{"formula": "Zr on Ta's site in amorphous Ta4N", "case": "mean over sites", "xc": "PBEsol on r²SCAN geometries", "remark": "not checked against measurements; a learned potential made the glass; only 1 site gave a value; sites were chosen for an easy hop of the host's atom", "migration barrier into a neighboring Ta vacancy [eV]": 0.73, "excess activation energy of vacancy-mediated hopping over Ta's own (hop barrier difference less vacancy binding) [eV]": -0.97}
{"formula": "substitutional rhenium on an tantalum site in a-Ta4N", "case": "mean over sites", "xc": "PBEsol on r²SCAN geometries", "remark": "not checked against measurements; a learned potential made the glass; sites were chosen for an easy hop of the host's atom", "migration barrier into a neighboring Ta vacancy [eV]": 1.51}
{"formula": "Re on Ta's site in amorphous Ru37Ta37N26", "case": "mean over sites", "xc": "r2SCAN", "remark": "not checked against measurements; a learned potential made the glass; only 2 sites gave a value; sites were chosen for an easy hop of the host's atom", "migration barrier into a neighboring Ta vacancy [eV]": 1.55}
{"formula": "substitutional rhenium on an tantalum site in a-Ru50Ta50", "case": "mean over sites", "xc": "PBEsol on r²SCAN geometries", "remark": "not checked against measurements; a learned potential made the glass; only 1 site gave a value; sites were chosen for an easy hop of the host's atom", "migration barrier into a neighboring Ta vacancy [eV]": 1.21}
{"formula": "substitutional gold on an tantalum site in a-TaB2", "case": "mean over sites", "xc": "RPBE on r²SCAN geometries", "remark": "not checked against measurements; a learned potential made the glass; some hops end in hardly any well; sites were chosen for an easy hop of the host's atom", "migration barrier into a neighboring Ta vacancy [eV]": 0.34}
{"formula": "Re on Ta's site in amorphous Ta50Si20N30", "case": "mean over sites", "xc": "r2SCAN", "remark": "not checked against measurements; a learned potential made the glass; sites were chosen for an easy hop of the host's atom", "migration barrier into a neighboring Ta vacancy [eV]": 1.93}